Calculated properties

## thermal ALD of Ni2Si on Ni-terminated δ-Ni2Si(100) (axes b < a < c) from Ni(iPr-dad)2, then SiH4, doses: 10 Pa for 2 s then 100 Pa for 10 s, with 5 s purges, iPr-dad: 1,4-diisopropyl-1,4-diazabutadiene
a mean-field microkinetic model on r2SCAN+rVV10//rev-vdW-DF2 (worse than guessing on published processes) results
remark: this model missed its lab check; growth from the precursor alone may be false; the model has no sink for the precursor's carbon, so any that stays limits growth; saturation is unsure, as dense layers rebuild the surface; no growth of Ni2Si, with solid SiC favoured; that may be false, as this functional puts deposition too far uphill
net Ni gain per ALD cycle at a substrate temperature of 100 °C: 0.00 atoms/nm²
net Si gain per ALD cycle at a substrate temperature of 100 °C: 0.00 atoms/nm²